- bare AlN(10-10), Ga atom (in CH3Ga; bonded to C, and to 2 N and Al of the surface) of reacted GaMe3 (split into CH3Ga (on Al and N) and 2 × CH3 (on Al)), coverage 1.08 per nm²: r2SCAN+rVV10 (remark: other products may be lower) bond length Ga-C 1.93 Å, shortest bond length Ga-N (to the surface) 1.96 Å, longest bond length Ga-N (to the surface) 1.97 Å, bond length Ga-Al (to the surface) 2.49 Å, height above the adsorbate-free surface's top heavy atom 1.4 Å
- bare NiSi (010) substrate (Pnma axes, b < a, c), Ga atom (in CH3Ga; bonded to C, and to 2 Ni and 2 Si of the surface) of reacted GaMe3 (split into CH3Ga (on Ni and Si) and 2 × CH3 (on Si)), θ = 0.89 nm⁻²: r2SCAN+rVV10 (remark: the thin slab distorts; the surface is metastable, as it has a lower form; other products may be lower) bond length Ga-C 1.97 Å, shortest bond length Ga-Ni (to the surface) 2.45 Å, longest bond length Ga-Ni (to the surface) 2.71 Å, shortest bond length Ga-Si (to the surface) 2.50 Å, longest bond length Ga-Si (to the surface) 2.57 Å, height above the adsorbate-free surface's top heavy atom 1.5 Å